First-principles data

According to LDA, Ta3WC4 (space group Pm-3m) (remark: doubtful: it includes the strain energy of another functional's geometry) has a mixing energy relative to TaC and WC in the Fm-3m structure of 8.970 meV per atom.